Simulation summary

Compound	Symmetry	System	Functional	Remark	Result
amorphous In-Zn mixed oxide with a molar In-to-Zn ratio of 2:1	-	O atom (neighbours Zn at 1.92 Å (which has 3 O), In at 2.14 Å (6 O), In at 2.16 Å (4 O), Zn at 2.16 Å (4 O); 2.55 Å from the defect) at an O vacancy with one H 2.6 Å away (charge 0; as H on metal; the missing O was bonded to 3 In and 1 Zn; the metals nearest to the vacant site are In at 1.8 Å, Zn at 1.9 Å, In at 2.2 Å, In at 2.7 Å and In at 3.4 Å)	r2SCAN	a learned potential made the glass; the structure isn't a minimum in HSE06; it may ionize in a larger cell; this form is never the stable one in HSE06	s-channel spin population in the atom's projector augmented-wave sphere 0.004 electrons; α minus β p-electron population in the atom's PAW sphere 0.046 electrons
the reaction MoOCl4* → MoCl4* + O* on Si-terminated Mo3Si(110) precovered with 8.9 Si per nm²	-	1.35 nm² cell	r²SCAN+rVV10//rev-vdW-DF2	the same calculation in rev-vdW-DF2 missed its lab check on clean surfaces' barriers; an adsorbed state may be short-lived; it may split as it lands; the surface itself rearranges; only an estimate, as no saddle converged	forward barrier E_a,fwd, referenced to the adsorbed reactant 1.54 eV
gaseous TiH3	-	name: titanium trihydride	binary-encounter-Bethe (BEB) theory on G0W0 levels//ωB97X-D3(BJ)	not checked against measurements	total ionisation cross section σ_ion for 70 eV electrons 5.64 Å²; total ionisation cross section σ_ion for 100 eV electrons 5.41 Å²; total ionisation cross section σ_ion for 200 eV electrons 4.25 Å²; total ionisation cross section σ_ion for 500 eV electrons 2.50 Å²; total ionisation cross section σ_ion for 1000 eV electrons 1.52 Å²
reaction 2 Ni(PF3)4(g) + 27 AlH3(N(CH3)3)(g) → Ni2Al3(s) + 24 AlF(g) + 27 N(CH3)3(g) + 57/2 H2(g) + 8 PH3(g)	-	-	ωB97M(2) with measured sublimation enthalpies and rev-vdW-DF2's formation energy of the solid	the same calculation in ωB97M-V missed its lab check	298 K reaction enthalpy 20.73 eV
O vacancy near the a-SiO2/monolayer-MoS2 interface	-	layer: amorphous SiO2, distance from interface 2: 5.5 Å, bonded atoms: 2 Si	HSE06+D3(BJ)	one site in one model; not converged with the cell's size; this method missed its lab check	U_eff (q = +1) -1.78 eV
reaction Si3H8* → SiH3SiH2* + SiH3* on Co/Si-terminated CoSi(100) precovered with 3.2 Me-amd per nm²	-	1.56 nm² cell, Me-amd: N,N'-dimethylacetamidinate	rev-vdW-DF2	not checked against measurements; it may split as it lands; the layer has a lower arrangement that the search missed	ΔE of reaction with adsorbates at infinite separation -0.62 eV
pre-reactive complex for the protonolysis reaction Mo(OH)2Cl2 + H2O → Mo(OH)3Cl + HCl in the gas phase	-	triplet spin state	ωB97M-V//ωB97X-D3(BJ)	not checked against measurements	H(298 K) − ΣH(free reactants, 298 K) -92.9 kJ/mol
boron nitride (BN)	F-43m, cubic	Ni_B, charge 0, spin 3/2, about Td symmetry, nucleus: N with 4 B at 1.55 to 1.57 Å, 3.97 Å from the atom with the most spin, mean of 12 alike	HSE06	-	net p-electron spin within the atom's projector augmented-wave sphere 0.011 electrons
amorphous In-Ga-Zn oxide (In:Ga:Zn = 1:3:2)	-	nearest metal to an H on metal at an O vacancy holding two H (charge 0)	r2SCAN	such values missed their lab check; a learned potential made the glass	⁶⁷Zn nuclear quadrupole coupling constant C_Q (mean absolute value, 4 sites with Zn in that position) 20.4 MHz; minimum absolute nuclear quadrupole coupling constant C_Q of zinc-67 among 4 sites where that atom is zinc 9.5 MHz; maximum magnitude of the ⁶⁷Zn quadrupolar coupling constant C_Q over 4 sites where that atom is Zn 38.1 MHz; 1σ dispersion in the magnitude of C_Q (e²qQ/h) for ⁶⁷Zn over 4 zinc sites 12.9 MHz
Al(C2H5)F2 on the Al/Ru-terminated (110) surface of RuAl	-	-	r²SCAN+rVV10//rev-vdW-DF2	the same calculation in rev-vdW-DF2 missed its lab check on binding energies; the slab's lower magnetic state isn't used	G_ads (harmonic), 10 Pa, 200 °C -0.78 eV; G_ads (harmonic), 10 Pa, 300 °C -0.50 eV; G_ads (harmonic), 10 Pa, 400 °C -0.21 eV
Si2N2O	Cmc21	Hf migration by the interstitial mechanism, path: the lowest for long-range travel along one line, charge +2	r2SCAN	not checked against measurements	diffusion energy barrier 1.24 eV; volume of migration, defined as +∂E_m/∂p 3.8 Å^3
amorphous Ga2O3	-	O atom (bonded to 3 Ga; 3.37 Å from the defect) at an O vacancy holding one H (charge -1; as H on metal; the missing O was bonded to 3 Ga; nearest metals Ga at 1.7 Å, Ga at 1.7 Å, Ga at 2.0 Å, Ga at 3.3 Å and Ga at 3.3 Å)	r2SCAN	such values missed their lab check; a learned potential made the glass; metals trap two of the electrons	C_Q (e²qQ/h) of ¹⁷O 6.07 MHz; quadrupolar asymmetry parameter η_Q 0.12
scandium trialuminide (Al3Sc)	Pm-3m, cubic	isolated [100] nanowire with a diameter of 2.53 nm, made, modeled as a periodic Al90Sc30 cell of 120 atoms	r2SCAN	not checked against measurements	energy per atom relative to the bulk crystal at 0 K 0.271 eV per atom; energy relative to bulk, normalised to the nominal surface area (T = 0 K) 1.61 J/m^2
ordered Hf0.5Zr0.5O2	Pc, monoclinic	Al_Zr–W_Hf pair, polar orthorhombic phase, Hf and Zr in alternate (001) planes, charge 0, spin 1/2, about C1 symmetry, nucleus: Hf with 7 O at 2.03 to 2.35 Å, 3.51 Å from the atom with the most spin	r²SCAN on HSE06 geometries	hardly checked against measurements for such a metal; the isotropic part lacks core polarization	¹⁷⁷Hf isotropic hyperfine parameter a_iso 17.2 MHz; ¹⁷⁷Hf anisotropic hyperfine parameter b (A∥ = a + 2b) 0.73 MHz
wurtzite GaN	P63mc	Be on Ga's site, charge 0, spin 1/2, about C3v symmetry, nucleus: N with 1 Be at 1.71 Å and 3 Ga at 1.95 to 1.97 Å, 3.31 Å from the atom with the most spin, mean of 3 alike	DD-PBE0 on HSE06 geometries	-	isotropic part of the nitrogen-14 hyperfine tensor 1.24 MHz; ¹⁴N anisotropic hyperfine constant b (A∥ = a + 2b) 1.17 MHz; quadrupolar coupling constant C_Q for nitrogen-14 -0.88 MHz; spin density integrated over the atom's Voronoi cell 0.019 electrons
H/Ru(0001) (1 ML, fcc hollow)	-	C atom (bonded to 3 H and N; one of 3 alike) of intact adsorbed AlH3(NMe3), at a coverage of 0.99/nm²	r²SCAN ΔSCF on r²SCAN+rVV10 geometries	its lab check passed, but had no case like this; the hole is probably overscreened in this small cell; a charge-transfer final state, so the main line may lie higher	C 1s binding energy (referenced to the Fermi level, calibrated to one measured line) 287.08 eV